Within r²SCAN, YCr4Cu3O12 (Im-3) (remark: doubtful) is found to have a lattice constant a of 7.243 Å.